Compound, Space group, Theory, Mean atomic volume [Å3/atom]
SnHfGe2, R3m, LAK, 30.4